Simulation summary

Calculations on the etch step (*O)3Si(NH2) + HCl(g) → (*O)2SiCl(NH2) + *OH (HCl breaking the Si-O back bond) on low-cristobalite SiO2(101) with 4.9 NH2 per square nanometre (1.63 nm² cell) with r2SCAN+rVV10 (remark: not checked against measurements; a proton is already shared or passed in the adsorbed state; the surface is metastable, as it has a lower form) yield a ΔE_ads prior to reaction (< 0 when bound) of -0.78 eV.